Simulation summary

Q: What does DD-PBE0 on HSE06 geometries give for the Na(i)-B(Si) associate in α-quartz SiO2 [P3_221, no. 154] (charge +1, spin 1/2, about C1 symmetry, nucleus: Na with 6 O at 2.20 to 2.62 Å, part of the defect, 2.26 Å from the atom with the most spin) (remark: not fully relaxed)?
A: The quadrupole coupling eQVzz/h of ²³Na is -4.24 MHz and the net spin on the atom (in its Voronoi cell) is -0.001 electrons.